Computed values

Compound; Case; Functional; Remark; Result
gaseous Ti(NH2)3; name: triamidotitanium; CCSD(T)//ωB97X-D3(BJ); "not checked against measurements; a ground state's spin is unsure; more diffuse functions might bind the anion more; the ion is at best metastable"; "adiabatic electron affinity (EA_a) -0.06 eV; vertical detachment energy of the anion 0.27 eV"
a-InGaZnO4; O atom (bonded to 1 In and 2 Ga at 1.81 to 2.25 Å), melt-quench model no. 5, without defects; LAK on r2SCAN geometries; "such values missed their lab check; a learned potential made the glass"; C_Q (e²qQ/h) of ¹⁷O 5.23 MHz
single Mo adatom on W(110) with 0.25 ML Sn substituted into the top layer; -; r2SCAN+rVV10; the added element's arrangement is assumed; energy change when the adatom swaps with a surface atom -1.927 eV
a Si dangling bond (backed by two Si and one O) with P in place of the Si near the interface of Al2O3 on Si(001); 0.6 Å into the Si from interface 1, the upper (001) face of Si against Al2O3; HSE06; "one site in one model; one charge is only metastable; this method missed its lab check"; +1/0 CTL with respect to the VBM of Si -0.27 eV